Calculated properties

When wolframite InTaO4 (P2/c) (+2% biaxial strain in the (010) plane) is calculated with mBJ (remark: doubtful), the hole conductivity effective mass (directional harmonic mean) is 2.437 mₑ. When Pt<sub>3</sub>AuBi<sub>8</sub> (R-3) (lattice fixed to that of Pt<sub>3</sub>AuSb<sub>8</sub>) is calculated with r2SCAN, the mean NN distance is 2.696 Å and the average Bi-site bond length (4 nearest neighbors) is 2.768 Å. We ran r2SCAN on Ni6CuAu (P2/m) and found that its magnetization M is 0.48 Bohr magnetons per atom. We ran HSE06 on Lu<sub>2</sub>ZnSi<sub>2</sub> (Immm) and found that its atomic volume is 19.2 A^3/atom. We ran PBEsol on TlCoF<sub>6</sub> (R-3) (remark: doubtful: the average over energy may be far from the value at the Fermi level itself, and can even change the other way) and found that its near-Fermi-level density of states (DOS, window half-width ≈ 0.2 eV) is 0.705 states/eV per atom. When CsRbPdC<sub>2</sub> (P3m1) is calculated with HSE06, the enthalpy of formation is -0.04 eV/atom. When C<sub>8</sub>O<sub>4</sub>Se<sub>2</sub> (Pca2<sub>1</sub>) is calculated with r²SCAN+D3(BJ), the mass density is 2.514 g cm⁻³, the mean NN distance is 1.345 Å, the unit-cell parameter a is 14.30 Å, the b-axis length is 6.144 Å, the unit cell dimension c is 9.564 Å and the average Se-site bond length (2 nearest neighbors) is 1.868 Å. When MgCd5S3Te3 (P3m1) is calculated with r2SCAN, the elastic tensor component C<sub>33</sub> is 79.72 GPa, the elastic tensor component C<sub>44</sub> is 12.72 GPa, the VRH Poisson's ratio is 0.357, the longitudinal wave velocity of the polycrystalline aggregate is 3.696 km s⁻¹, the polycrystalline shear wave velocity is 1.744 km s⁻¹ and the Debye temperature from elastic constants is 188.3 K. When Cu<sub>2</sub>VSeS<sub>3</sub> (Cm) is calculated with OFR2, the theoretical bandgap is 0.00 eV. When Fe<sub>3</sub>CoPdCu (P3m1) is calculated with PBEsol, the K<sub>0</sub> is 198 GPa. We ran HSE06 on ScB<sub>4</sub>Sb<sub>5</sub> (I-4) and found that its mass density is 5.537 g cm⁻³, its mean NN distance is 2.352 Å, its unit-cell parameter a is 8.578 Å, its unit cell dimension c is 5.682 Å and its first-shell ⟨d⟩ at the Sb site is 2.316 Å. When Si5Ge4Sn (Imm2) is calculated with HSE06, the atomic volume is 22.4 A^3/atom.